First-principles data

Task: estimate the hybrid DFT (HSE06) result for AlGa$_{3}$N$_{3}$As (space group Cm, #8).
Answer: formation energy per atom -0.4 eV per atom